Calculated properties

r2SCAN+U run on Ba2GdMoO6 (C2/m) finished: maximum on-site magnetic moment = 6.83 μB, magnetisation μ0M = 0.00 T, energy by which FM order is favored over the best competing order = -9 meV per magnetic atom
r2SCAN+rVV10 run on InAl3As4 (P-43m), (310) surface finished: E_surf = 1.11 J m⁻²